At the DFT-r2SCAN level, Hf₄CuAu₃Ge₈ (space group #121) shows a mean atomic volume of 17.4 Å³ per atom.
At the DFT-HSE06 level, Mg₂HfAl (space group #123) shows a lowest zone-center optical phonon frequency (negative if imaginary) of 183.8 cm-1.
According to HISS, Ta₅WMn₄ (space group #123) (P = 6 GPa) has a calculated band gap of 0.00 eV.
At the DFT-HSE06 level, Ni₄Cu₅ (space group #139) shows a net spin moment of 0.34 μB per atom.
According to rev-vdW-DF2, CrP2Se6 (space group R3) has a net spin moment of 0.22 μB per atom.
According to PET-OMat-S (machine-learned potential), Sc₄SnAsTe₂ (space group #10) has a compression modulus of 65 GPa.
At the DFT-r2SCAN level, CrPt₄Ag₃ (space group #139) (remark: doubtful: it includes the strain energy of another functional's geometry) shows an E_f of -0.08 eV/atom.
According to DFT-PBEsol, NaCdF₃ (space group #161) (lattice fixed to that of NaHgF₃) has a compression modulus of 45 GPa.
According to PET-OMAD-S (machine-learned potential), LaVSe4 (space group I41/a) has a lowest zone-center optical phonon frequency (negative if imaginary) of 35.38 cm-1.
At the DFT (LDA) level, MnCo₂Al₃ (space group #139) shows an E_f of -0.50 eV/atom.
According to GAM, Sr3NiO4 (space group R-3c) has a calculated band gap of 0.64 eV.
At the DFT-r2SCAN level, YTaN2O (space group P4mm) shows an E_f of -2.08 eV/atom.